PBEsol+SOC gives Sb at the Te position (SbTe) (6-fold site) in La2Te3MoO12 (Pnma, no. 62) (1 in 12) a calculated largest spacing between adjacent energy levels near the Fermi level of 2.072 eV and a calculated energy separation between the highest filled and lowest empty states of 0.489 eV.